Calculated properties

crystal; space group; functional; magnetic moment per atom [μ_B/atom]
K₄LiTa₃O₁₀; #186; r2SCAN meta-GGA; 0.00
BaSn; #221; r2SCAN+rVV10; 0.00